| crystal | symmetry | system | functional | remark | result |
|---|---|---|---|---|---|
| Nb6WRh | I4/mmm, no. 139 | - | MVS | - | density of states N(E) averaged over approximately EF ± 0.4 eV 0.732 states/eV per atom |
| HfZr2B6 | P-31m, no. 162 | - | HSE06 hybrid DFT | - | density of states N(E) averaged over approximately EF ± 0.4 eV 0.083 states/eV per atom |
| BaSrMg2Ag2 | Fmm2, no. 42 | - | r2SCAN meta-GGA | - | density of states N(E) averaged over approximately EF ± 0.4 eV 0.618 states/eV per atom; mixing energy relative to BaMgAg and SrMgAg in the I4/mmm structure 1.015 meV/atom |
| Ta2Mo2C3 | P-1, no. 2 | neutral tantalum-on-molybdenum antisite (TaMo), 28-site supercell | HSE06 hybrid DFT | - | density of states N(E) averaged over approximately EF ± 0.4 eV 0.294 states/eV per atom |
| Ti2MoAu | Fm-3m, no. 225 | - | r2SCAN+SOC | - | density of states N(E) averaged over approximately EF ± 0.4 eV 0.814 states/eV per atom |
| PdPtGe | P4/nmm, no. 129 | - | HSE06 hybrid DFT | - | density of states N(E) averaged over approximately EF ± 0.4 eV 0.143 states/eV per atom |
| Mn2NiGe | P4/mmm, no. 123 | neutral manganese-on-germanium antisite (MnGe), 32-site supercell | DFT (PBEsol) | doubtful | density of states N(E) averaged over approximately EF ± 0.4 eV 0.896 states/eV per atom; spin polarization near the Fermi level 0.02 %; total spin moment per cell 33.22 Bohr magnetons; largest local spin magnetic moment μ_spin 2.354 Bohr magnetons |
| Ba3LaTe4 | Cmmm, no. 65 | calcium dopant on a barium site (CaBa) (site 1 of 2), site fraction 1/12 | r2SCAN meta-GGA | - | density of states N(E) averaged over approximately EF ± 0.4 eV 0.443 states/eV per atom |
| ZrAgCu | P-6m2, no. 187 | neutral zirconium-on-silver antisite (ZrAg), 36-site supercell | HSE06 hybrid DFT | - | density of states N(E) averaged over approximately EF ± 0.4 eV 0.588 states/eV per atom |
| EuGe2-type barium disilicide | - | - | r2SCAN+D4 | - | density of states N(E) averaged over approximately EF ± 0.4 eV 0.283 states/eV per atom |
| SrPt2In2 | P-1, no. 2 | gallium dopant on an indium site (GaIn) (4-fold site), site fraction 1/12 | DFT (PBEsol) | - | density of states N(E) averaged over approximately EF ± 0.4 eV 0.474 states/eV per atom |
| Ga4AlN2P3 | R3m, no. 160 | - | HSE06 hybrid DFT | - | density of states N(E) averaged over approximately EF ± 0.4 eV 0.033 states/eV per atom |
| YAu2Si2 | I4/mmm, no. 139 | - | HSE06 hybrid DFT | - | density of states N(E) averaged over approximately EF ± 0.4 eV 0.207 states/eV per atom |
| Y2Pd3CuGa4 | P-4m2, no. 115 | neutral vacancy on the gallium sublattice (VGa) (site 1 of 3), 30-site supercell | DFT (PBEsol) | - | density of states N(E) averaged over approximately EF ± 0.4 eV 0.549 states/eV per atom |
| ZrHg | P4/mmm, no. 123 | hafnium dopant on a zirconium site (HfZr), site fraction 1/16 | r2SCAN+rVV10 | - | density of states N(E) averaged over approximately EF ± 0.4 eV 0.886 states/eV per atom |
| InGa3N3As | Cm | P substituting for N (next to 3 Ga and 1 In), 1 in 12 | r2SCAN+SOC | - | density of states N(E) averaged over approximately EF ± 0.4 eV 0.062 states/eV per atom |